Simulation summary

At the HSE06 on r2SCAN geometries level, an In atom (bonded to 6 O; 3.34 Å from the defect) at interstitial H (charge -1; as H on metal; nearest metals In at 1.8 Å, In at 1.8 Å, Ga at 3.0 Å, Ga at 3.1 Å and In at 3.3 Å) in amorphous indium gallium oxide with an atomic In:Ga ratio of 2:1 (remark: such values missed their lab check, which had only other elements; a learned potential made the glass; usually not the lowest form at this charge) shows a ¹¹⁵In C_Q of -132 MHz.
According to ωB97M-V/SMD//B3LYP-D4, the second transition state in the aqueous oxidation of the Si-H bond of SiH(GeH3)(OH)-H (a cluster model of SiGe) by peracetic acid (3 further explicit waters, etchant at 1 mol/L, multistep oxidation; at this point: 2 H transfers) has a bond order (Wiberg) of the Si–H linkage to the departing fragment of 0.90, an intrinsic atomic orbital (IAO) charge on the Si center of 0.93 e and an IAO charge on the leaving H of -0.20 e.
At the r2SCAN+rVV10 level, the reaction As-As + H2 → As-H + H-As of one molecule with one As-As bond in amorphous As2Se3 (at one 2.51 Å bond picked for a low transition state and as typical, with the attacked As bonded to 1 Se and 2 As, and the leaving As to 2 Se and 1 As at angles of 89° and 107° to the bond) (remark: this method missed its lab check on reaction energies; a learned potential made the glass) shows a ΔGr (T = 25 °C, pi = 1 bar for every gas) of 1.06 eV, a ΔGr (T = 400 °C, pi = 1 bar for every gas) of 1.52 eV and a ΔGr (T = 900 °C, pi = 1 bar for every gas) of 2.12 eV.
According to r2SCAN+rVV10, a free-standing (001) film of 6 cation layers cut from tetragonal (P42/nmc) Hf0.5Zr0.5O2 (indexed on a 3.6 × 3.6 × 5.2 Å cell, Hf and Zr in alternate planes, with 2 × (O replaced by NH) on each face per 26 Å² cell) (remark: not checked against measurements; the bare film is only metastable; it may have no barrier to the lower form; only metastable) has a reaction energy relative to the bare film per O replaced by NH, with NH3 consumed and H2O released (negative if favorable) of 1.133 eV.
According to RPBE at r2SCAN's lattice, N on O's site next to N on O's site in HfO2 (Pca21) (charge +4, at a 4-fold site of O, C1 symmetry) has a nitrogen–nitrogen bond distance in the defect centre of 1.135 Å.
At the HISS level, O_i in the interfacial region of HfO2 on Si(001) (0.7 Å into the Si from interface 1, the upper (001) face of Si against HfO2, bonded to 2 Si at charge 0, bonded to 1 Hf + 2 Si at charge -2, Fermi level at the VBM of Si, against O2 molecules) (remark: one site in one model; not converged with the cell's size; not checked against measurements) shows a formation energy of the defect with charge q = -1 of -1.44 eV.
At the RPBE level, C diffusion along the coincidence interface of Cu(001) with TiN(001) (matched at 13:9 surface cells, rotated by 33.7°, TiN strained by 1.5% and 1.5%) (remark: the same calculation in r2SCAN missed its lab check; an idealized interface) shows a C_i migration barrier, [110] direction of 1.10 eV and a C_i migration barrier, [-110] direction of 1.10 eV.
According to rev-vdW-DF2//r2SCAN+rVV10, the reaction H2S(g) → S(surface) + H2(g) on S-covered 4H-SiC(11-20) (bare starting surface, 7.5 S nm⁻²) (1.07 nm² cell) (remark: r2SCAN+rVV10 missed its lab check on metals) has a cumulative average reaction energy up to this coverage, starting from zero of -1.48 eV.
At the PBEsol ΔSCF on r2SCAN geometries level, a defect pair of Ge on the Al site and Mg on the Al site in AlN (charge 0, atom: Ge with 4 N at 1.83 to 1.89 Å, part of the defect) (remark: such values missed their lab check) shows a Ge 2p core-level binding energy shift relative to substitutional Ge on the Al site in charge state +1 of -0.58 eV.
At the r2SCAN-D4//ωB97X-D3(BJ) level, gaseous CoCl2(CO)3 shows an energy of the quartet relative to the doublet of 79.7 kJ/mol.
According to harmonic transition-state theory on RPBE//rev-vdW-DF2, the reaction Nb(CH3)3Cl2* → Nb(CH3)2Cl2* + CH3* on Si-terminated NbSi2(10-12) precovered with 6.5 CH3 per nm² (1.53 nm² cell) (remark: the barrier may be far too high, as the path may not begin at the reactant's lowest pose; the saddle has no imaginary mode on a rigid slab; the surface itself rearranges; the layer rearranges into a higher form than its reference, and a lower one may exist; may include a further rebuilding of the surface; may be too fast, as any rise to the separated fragments isn't counted) has a log10 of the reactive sticking coefficient at 300 °C, neglecting site blocking by the layer of -45.9.
According to HSE06-D3(BJ)//r2SCAN+rVV10, the etch step (*Ge)(*Si)(*SiH)GeH + H2O2(g) → (*Ge)(*SiH)GeH(OH) + *Si(OH) (H2O2 breaking the Ge-Si back bond) on (100) surface of Si0.5Ge0.5 in the 2×1 reconstruction with one H at each end of every dimer (at the Ge that starts bonded to H at 1.54, Si at 2.40, Si at 2.46 and Ge at 2.44 Å, whose 2.40 Å bond breaks, 1.22 nm² cell) (remark: its k-points omit Γ, so the gap may be too wide; one random arrangement of the alloy) has a theoretical HOMO–LUMO gap of the thin slab before the step, including surface states of 2.07 eV, a slab valence band maximum (VBM) including surface states, relative to vacuum, before reaction of -5.26 eV, a lowest unoccupied level of the slab relative to the vacuum level before reaction of -3.19 eV, a theoretical HOMO–LUMO gap of the thin slab after the step (including surface states, any gaseous product removed) of 2.11 eV, an E_HOMO − E_vac of the slab (after the step, any gaseous product desorbed) of -5.06 eV and a lowest unoccupied energy level of the slab relative to vacuum after the reaction step and removal of any gaseous product of -2.95 eV.
According to RPBE on rescaled r2SCAN geometries, cleavage fracture on a (0001) plane decorated with Co_Ru substitutional defects in Ru (P6_3/mmc) (15.79 Co per nm² or 1 per primitive cell of the plane, neutral cell, cut between atomic planes 2.13 Å apart) (remark: not checked against measurements) has an ideal work of separation to form two relaxed surfaces of 4.17 J/m2.
At the PW6B95-D3(BJ)//ωB97X-D3(BJ) level, the reactant-side complex (gas-phase protolysis, RhF6 + PH3 → Rh(PH2)F5 + HF) (quartet) (remark: not checked against measurements) shows a H − H(separated reactants) at 298 K of -147.4 kJ/mol.
According to r2SCAN ΔSCF on r2SCAN+rVV10 geometries, a Cl atom (bonded to 3 Y of the surface) of reacted MoO2Cl2 (split into ClMoO2 (on O and Y) and Cl (on Y)) on fluorinated bixbyite Y2O3(111) slab with 3.1 bridge-site F atoms per nm² of surface (coverage 0.52 per nm²) (remark: not checked against measurements; other products may be lower) has a Cl 2p3/2 core-level shift (CLS) from the line of Cl bound to Mo in gas-phase MoO2Cl2 of -3.48 eV, a ΔBE_initial(Cl 2p3/2) vs. Cl bonded to Mo in MoO2Cl2(g) of -2.44 eV and an electronic relaxation part of the chlorine 2p3/2 XPS shift, referenced to Cl attached to Mo in MoO2Cl2 vapour of -1.04 eV.
At the r2SCAN + T-matrix and Boltzmann transport level, Ta on Ga's site in zinc-blende GaSb (F-43m) (neutral, 2 unpaired electrons) (remark: this method missed its lab check; leaves out scattering by the defect's spin or reorientation) shows a lattice thermal conductivity κL (300 K, 1e17 defects/cm³) of 36.2 W/(m K), a κph (T = 300 K, n_def = 1 × 10¹⁸ cm⁻³) of 35.6 W/(m K), a lattice thermal conductivity at room temperature for a defect concentration of 1 × 10¹⁹ cm⁻³ of 31.3 W/(m K), a lattice contribution to the thermal conductivity at room temperature with 1 × 10²⁰ defects per cm³ of 18.8 W/(m K) and a κL at room temperature with 1 × 10²¹ defects/cm³ of 7.39 W/(m K).